DFT results

Crystal	Space group	Case	Theory	Remark	Surface formation energy [J m⁻²]
K2Na3SiP3	P21/c, No. 14	(011) surface	r²SCAN	may be polar	0.46
Sc2Fe3Si	P63/mmc	(10-10) surface	PBEsol	-	2.36
PbSn3Se4	Pm-3m, No. 221	(210) surface	r2SCAN+rVV10	-	0.38
LiMoO2	I41/amd, No. 141	(101) surface	r2SCAN+U	-	1.44